Computed values

RPBE on rescaled r2SCAN geometries predicts that an unsupported (101) film with a thickness of 1.12 nm, made of CuAl2 in I4/mcm, tetragonal (18 atomic planes, both sides ending in Al 0.34 Å above the adjacent Cu plane as cut, ordered N overlayer adsorbed on the upper side at 4.3 atoms nm⁻², current in the [1-1-1] direction at 300 K) (remark: not checked against measurements; partly reconstructed from the ideal cut) has a G_ball/W of 6.36 G₀/nm, a conductance per unit cross-section in the ballistic limit of 0.430 ×10¹⁵ S/m², a ballistic G/A as a fraction of the bulk value of 0.443 and a σ/σ_bulk in the constant relaxation time approximation with τ = τ_bulk of 0.256.
PBEsol on rescaled r2SCAN geometries predicts that an unsupported (001) film with a thickness of 0.59 nm, made of TaAs in I41md, tetragonal (asymmetric slab of 4 atomic layers, ordered H adlayer (8.4 atoms/nm²) on the Ta-terminated top surface, 300 K, transport along the lower-conductivity in-plane <100> direction) (remark: not checked against measurements; functionals differ widely on its moments) has a ballistic conductance per width G/W at -0.2 eV relative to the Fermi level of 3.41 G₀/nm, a ballistic conductance per width G/W at -0.1 eV relative to the Fermi level of 2.63 G₀/nm, a ballistic conductance per width G/W at +0.1 eV relative to the Fermi level of 3.23 G₀/nm and a ballistic conductance per width G/W at +0.2 eV relative to the Fermi level of 2.07 G₀/nm.
r2SCAN meta-GGA gives an unsupported (100) film with a thickness of 0.23 nm, made of HfN in Fm-3m, cubic (1 monolayer, 300 K, transport along [001]) (remark: not checked against measurements; magnetic here, unlike the bulk, perhaps spuriously; functionals differ widely on its moments; another spin state competes) a G_ball/W of 1.59 G₀/nm, a conductance per unit cross-section in the ballistic limit of 0.548 ×10¹⁵ S/m², a ballistic G/A as a fraction of the bulk value of 0.512, a σ/σ_bulk in the constant relaxation time approximation with τ = τ_bulk of 0.344 and a majority-spin fraction of the ballistic conductance of 71 %.
RPBE on rescaled r2SCAN geometries gives an unsupported (11-20) film with a thickness of 1.48 nm, made of Pd2Al3 in P-3m1, trigonal (7 atomic layers thick, [0001] transport direction, T = 300 K) (remark: not checked against measurements) a ballistic conductance per width G/W at -0.2 eV relative to the Fermi level of 10.2 G₀/nm, a ballistic conductance per width G/W at -0.1 eV relative to the Fermi level of 10.4 G₀/nm, a ballistic conductance per width G/W at +0.1 eV relative to the Fermi level of 10.1 G₀/nm and a ballistic conductance per width G/W at +0.2 eV relative to the Fermi level of 9.60 G₀/nm.
PBEsol on rescaled r2SCAN geometries gives an unsupported (111) film with a thickness of 3.11 nm, made of Ir in Fm-3m, cubic (14 atomic layers thick, top surface covered by an ordered fluorine overlayer at 7.8 atoms nm⁻², T = 300 K, current ∥ [1-21]) (remark: not checked against measurements) a ballistic conductance per width G/W at -0.2 eV relative to the Fermi level of 60.6 G₀/nm, a ballistic conductance per width G/W at -0.1 eV relative to the Fermi level of 60.7 G₀/nm, a ballistic conductance per width G/W at +0.1 eV relative to the Fermi level of 61.2 G₀/nm and a ballistic conductance per width G/W at +0.2 eV relative to the Fermi level of 61.1 G₀/nm.
r2SCAN meta-GGA gives an unsupported (100) film with a thickness of 1.84 nm, made of NbP in I41md, tetragonal (11 atomic layers thick, [010] transport direction, T = 300 K) (remark: not checked against measurements; magnetic here, unlike the bulk, perhaps spuriously; functionals differ widely on its moments; very sensitive to the Fermi level) a ballistic conductance per width G/W at -0.2 eV relative to the Fermi level of 7.06 G₀/nm, a ballistic conductance per width G/W at -0.1 eV relative to the Fermi level of 6.29 G₀/nm, a ballistic conductance per width G/W at +0.1 eV relative to the Fermi level of 3.43 G₀/nm and a ballistic conductance per width G/W at +0.2 eV relative to the Fermi level of 4.77 G₀/nm.
r2SCAN meta-GGA gives an unsupported (0001) film with a thickness of 3.02 nm, made of MoP in P-6m2, hexagonal (19 atomic planes, Mo termination on each side, ordered O adsorption on the top surface at 5.5 atoms nm⁻², [1-100] transport at 300 K) (remark: not checked against measurements) a ballistic conductance per width G/W at -0.2 eV relative to the Fermi level of 21.1 G₀/nm, a ballistic conductance per width G/W at -0.1 eV relative to the Fermi level of 21.8 G₀/nm, a ballistic conductance per width G/W at +0.1 eV relative to the Fermi level of 20.4 G₀/nm and a ballistic conductance per width G/W at +0.2 eV relative to the Fermi level of 20.0 G₀/nm.
PBEsol on rescaled r2SCAN geometries predicts that an unsupported (10-11) film with a thickness of 0.43 nm, made of TaSi2 in P6222, hexagonal ([11-2-3] transport at 300 K, 11-atomic-layer slab with two Si-terminated surfaces, each cleaved 0.67 Å above the underlying Si layer) (remark: not checked against measurements; functionals differ widely on its moments) has a G_ball/W of 2.41 G₀/nm, a conductance per unit cross-section in the ballistic limit of 0.437 ×10¹⁵ S/m², a ballistic G/A as a fraction of the bulk value of 1.15, a σ/σ_bulk in the constant relaxation time approximation with τ = τ_bulk of 0.415 and a majority-spin fraction of the ballistic conductance of 49 %.
PBEsol on rescaled r2SCAN geometries gives a free-standing 0.64 nm thick (110) film of AuAl2 in Fm-3m (3 atomic layers, 300 K, current along [1-10]) (remark: not checked against measurements) a ballistic conductance per width G/W at -0.2 eV relative to the Fermi level of 6.23 G₀/nm, a ballistic conductance per width G/W at -0.1 eV relative to the Fermi level of 6.18 G₀/nm, a ballistic conductance per width G/W at +0.1 eV relative to the Fermi level of 6.27 G₀/nm and a ballistic conductance per width G/W at +0.2 eV relative to the Fermi level of 6.60 G₀/nm.
RPBE on rescaled PBEsol geometries predicts that an unsupported (0001) film with a thickness of 1.19 nm, made of Co in P63/mmc, hexagonal (6 atomic layers thick, top surface covered by an ordered oxygen overlayer at 9.6 atoms nm⁻², T = 300 K, current ∥ [1-100]) (remark: not checked against measurements) has a G_ball/W of 14.3 G₀/nm, a conductance per unit cross-section in the ballistic limit of 0.911 ×10¹⁵ S/m², a ballistic G/A as a fraction of the bulk value of 0.879, a σ/σ_bulk in the constant relaxation time approximation with τ = τ_bulk of 0.648 and a majority-spin fraction of the ballistic conductance of 41 %.
r2SCAN meta-GGA predicts that an unsupported (001) film with a thickness of 1.78 nm, made of TiSi2 in Cmcm, orthorhombic (10 atomic layers thick, [1-10] transport direction, T = 300 K) (remark: not checked against measurements) has a G_ball/W of 3.16 G₀/nm, a conductance per unit cross-section in the ballistic limit of 0.137 ×10¹⁵ S/m², a ballistic G/A as a fraction of the bulk value of 0.578 and a σ/σ_bulk in the constant relaxation time approximation with τ = τ_bulk of 0.382.
RPBE on rescaled r2SCAN geometries predicts that a free-standing 1.43 nm thick (110) film of ScAl in Pm-3m (6 atomic layers, 300 K, current along [001]) (remark: not checked against measurements) has a G_ball/W of 6.85 G₀/nm, a conductance per unit cross-section in the ballistic limit of 0.367 ×10¹⁵ S/m², a ballistic G/A as a fraction of the bulk value of 0.966 and a σ/σ_bulk in the constant relaxation time approximation with τ = τ_bulk of 0.890.
PBEsol + non-self-consistent spin-orbit coupling on rescaled r2SCAN geometries gives an unsupported (0001) film with a thickness of 1.1 nm, made of NbSi2 in P6222, hexagonal (5 atomic layers thick, [10-10] transport direction, T = 300 K) (remark: not checked against measurements) a ballistic conductance per width G/W at -0.2 eV relative to the Fermi level of 7.36 G₀/nm, a ballistic conductance per width G/W at -0.1 eV relative to the Fermi level of 7.46 G₀/nm, a ballistic conductance per width G/W at +0.1 eV relative to the Fermi level of 6.65 G₀/nm and a ballistic conductance per width G/W at +0.2 eV relative to the Fermi level of 6.57 G₀/nm.
RPBE on rescaled r2SCAN geometries gives an unsupported (111) film with a thickness of 1.1 nm, made of OsSi in Pm-3m, cubic (13-atomic-layer slab, Si termination on both surfaces, 300 K, current ∥ [10-1]) (remark: not checked against measurements) a ballistic conductance per width G/W at -0.2 eV relative to the Fermi level of 9.41 G₀/nm, a ballistic conductance per width G/W at -0.1 eV relative to the Fermi level of 9.70 G₀/nm, a ballistic conductance per width G/W at +0.1 eV relative to the Fermi level of 7.00 G₀/nm and a ballistic conductance per width G/W at +0.2 eV relative to the Fermi level of 5.99 G₀/nm.
PBEsol + non-self-consistent spin-orbit coupling on rescaled r2SCAN geometries predicts that an unsupported (110) film with a thickness of 1.14 nm, made of WSi2 in I4/mmm, tetragonal (5 atomic layers thick, top surface covered by an ordered nitrogen overlayer at 5.6 atoms nm⁻², T = 300 K, current ∥ [1-1-1]) (remark: not checked against measurements) has a G_ball/W of 6.03 G₀/nm, a conductance per unit cross-section in the ballistic limit of 0.412 ×10¹⁵ S/m², a ballistic G/A as a fraction of the bulk value of 2.52, a σ/σ_bulk in the constant relaxation time approximation with τ = τ_bulk of 1.02 and a ballistic conductance relative to the clean film along the same crystal direction of 1.02.
PBEsol on rescaled r2SCAN geometries predicts that an unsupported (010) film with a thickness of 0.37 nm, made of Ni2Si in Pnma, orthorhombic (2 atomic layers thick, [100] transport direction, T = 300 K) (remark: not checked against measurements) has a ballistic conductance per width G/W at -0.2 eV relative to the Fermi level of 5.89 G₀/nm, a ballistic conductance per width G/W at -0.1 eV relative to the Fermi level of 6.54 G₀/nm, a ballistic conductance per width G/W at +0.1 eV relative to the Fermi level of 7.31 G₀/nm and a ballistic conductance per width G/W at +0.2 eV relative to the Fermi level of 6.01 G₀/nm.
RPBE on rescaled r2SCAN geometries predicts that an unsupported (100) film with a thickness of 0.73 nm, made of PtAl in P213, cubic (6 at. layers, each face Al/Pt-term. and cut 0.92 Å above next Al/Pt layer, ordered H(ads) on top face, 4.2 at./nm², T = 300 K, I ∥ higher-conductance in-plane <100>) (remark: not checked against measurements) has a G_ball/W of 3.63 G₀/nm, a conductance per unit cross-section in the ballistic limit of 0.379 ×10¹⁵ S/m², a ballistic G/A as a fraction of the bulk value of 1.63, a σ/σ_bulk in the constant relaxation time approximation with τ = τ_bulk of 1.52 and a ballistic conductance relative to the clean film along the same crystal direction of 0.791.
r2SCAN meta-GGA predicts that an unsupported (110) film with a thickness of 2.27 nm, made of RuSi in Pm-3m, cubic (11 atomic layers thick, [1-10] transport direction, T = 300 K) (remark: not checked against measurements) has a ballistic conductance per width G/W at -0.2 eV relative to the Fermi level of 14.1 G₀/nm, a ballistic conductance per width G/W at -0.1 eV relative to the Fermi level of 13.7 G₀/nm, a ballistic conductance per width G/W at +0.1 eV relative to the Fermi level of 12.2 G₀/nm and a ballistic conductance per width G/W at +0.2 eV relative to the Fermi level of 11.4 G₀/nm.
PBEsol on rescaled r2SCAN geometries gives a free-standing 2 nm thick (101) film of Al3Zr in I4/mmm (D023 structure, 41 atomic layers, both faces Al-terminated and cut 0.49 Å above the next Al layer, 300 K, current along [1-1-1]) (remark: not checked against measurements) a G_ball/W of 5.85 G₀/nm, a conductance per unit cross-section in the ballistic limit of 0.228 ×10¹⁵ S/m², a ballistic G/A as a fraction of the bulk value of 0.723 and a σ/σ_bulk in the constant relaxation time approximation with τ = τ_bulk of 0.301.
PBEsol on rescaled r2SCAN geometries predicts that an unsupported (100) film with a thickness of 1.03 nm, made of Ta2Si in I4/mcm, tetragonal (10-atomic-layer slab, Si termination on both surfaces, 300 K, current ∥ [001]) (remark: not checked against measurements) has a G_ball/W of 7.10 G₀/nm, a conductance per unit cross-section in the ballistic limit of 0.537 ×10¹⁵ S/m², a ballistic G/A as a fraction of the bulk value of 1.07 and a σ/σ_bulk in the constant relaxation time approximation with τ = τ_bulk of 1.19.
r2SCAN meta-GGA predicts that an unsupported (001) film with a thickness of 1.17 nm, made of MoSi2 in I4/mmm, tetragonal (9 atomic planes, both sides ending in Si 1.29 Å above the adjacent Mo plane as cut, ordered N overlayer adsorbed on the upper side at 9.7 atoms nm⁻², current in the [010] direction at 300 K) (remark: not checked against measurements) has a G_ball/W of 4.88 G₀/nm, a conductance per unit cross-section in the ballistic limit of 0.323 ×10¹⁵ S/m², a ballistic G/A as a fraction of the bulk value of 2.98, a σ/σ_bulk in the constant relaxation time approximation with τ = τ_bulk of 1.88 and a ballistic conductance relative to the clean film along the same crystal direction of 1.44.
r2SCAN meta-GGA gives a free-standing 1.13 nm thick (110) film of CoSi2 in Fm-3m (6 atomic layers, with 5 H atoms/nm² adsorbed in an ordered layer on the top face, 300 K, current along [001]) (remark: not checked against measurements) a G_ball/W of 5.48 G₀/nm, a conductance per unit cross-section in the ballistic limit of 0.377 ×10¹⁵ S/m², a ballistic G/A as a fraction of the bulk value of 0.475, a σ/σ_bulk in the constant relaxation time approximation with τ = τ_bulk of 0.195 and a ballistic conductance relative to the clean film along the same crystal direction of 1.00.
PBEsol on rescaled r2SCAN geometries gives an unsupported (100) film with a thickness of 0.88 nm, made of TaN in Fm-3m, cubic (4 atomic layers thick, [011] transport direction, T = 300 K) (remark: not checked against measurements) a G_ball/W of 17.1 G₀/nm, a conductance per unit cross-section in the ballistic limit of 1.51 ×10¹⁵ S/m², a ballistic G/A as a fraction of the bulk value of 0.906 and a σ/σ_bulk in the constant relaxation time approximation with τ = τ_bulk of 0.795.
r2SCAN meta-GGA gives an unsupported (100) film with a thickness of 0.98 nm, made of Nb3Al in Pm-3n, cubic (7 atomic layers thick, Al/Nb-terminated on both sides, at 300 K, current parallel to the better-conducting in-plane <100> axis) (remark: not checked against measurements; magnetic here, unlike the bulk, perhaps spuriously; functionals differ widely on its moments) a ballistic conductance per width G/W at -0.2 eV relative to the Fermi level of 6.08 G₀/nm, a ballistic conductance per width G/W at -0.1 eV relative to the Fermi level of 5.07 G₀/nm, a ballistic conductance per width G/W at +0.1 eV relative to the Fermi level of 5.15 G₀/nm and a ballistic conductance per width G/W at +0.2 eV relative to the Fermi level of 4.83 G₀/nm.